1. O* on Rh(111) with 6.0 pre-adsorbed CH3C* per nm², simulation cell of 1.01 nm² in the surface plane: rev-vdW-DF2 (remark: this method missed its lab check on clean surfaces) formation energy with H2O(g) and H2(g) as reference states 0.48 eV, adsorption energy relative to that on the clean surface (positive = destabilized) 0.27 eV
2. CH2CH adsorbed on Mo(110): RPBE//rev-vdW-DF2 (remark: the same calculation in rev-vdW-DF2 missed its lab check; some starts fell apart, so it may be short-lived) formation energy with CH4(g) and H2(g) as reference states 1.65 eV
3. cyclo[CH2CH2CH2CH2CH] adsorbed on Si-terminated tetragonal MoSi2(112): optB88-vdW//rev-vdW-DF2 (remark: the same calculation in rev-vdW-DF2 missed its lab check) formation energy with CH4(g) and H2(g) as reference states 2.69 eV
4. oxygen vacancy (V_O) close to the interface between amorphous HfO2 and amorphous InGa3Zn2O8, 5.5 Å from interface 2 in a-HfO2, coordinated by 4 Hf, EF at the a-InGa3Zn2O8 VBM, chemical potential referenced to O2 molecules: HSE06 (remark: one site in one model; not checked against measurements) defect formation energy E_f for q = +1 2.45 eV, defect formation energy E_f for q = 0 6.13 eV